Calculated properties

SrPd₂Ge₂ (I4/mmm, tetragonal), r²SCAN geometry; HSE06 + Boltzmann transport with a constant mean free path (remark: not checked against measurements); [ρ(B) − ρ(0)]/ρ(0) (orbital, B ⊥ J, mean of three axes, Bλ = 100 T nm): 1.4 %; [ρ(B) − ρ(0)]/ρ(0) (orbital, B ⊥ J, mean of three axes, Bλ = 1000 T nm): 36 %; orbital LMR at B × MFP = 100 T nm (mean of three axes): 0.78 %; orbital LMR at B × MFP = 1000 T nm (mean of three axes): 17 %